Computed values

Compound & Space group & Method & Calculated density [g cm⁻³] & Average distance from each atom to its closest neighbor [angstrom] & Unit-cell edge length a [angstrom] & Cell length b [angstrom] & c-axis lattice parameter [angstrom] & Mean distance between the zirconium site and the 12 closest atoms [angstrom] \\
\hline
ZrPt & Pmma & r2SCAN & 13.06 & 2.867 & 4.826 & 2.930 & 5.148 & 2.973 \\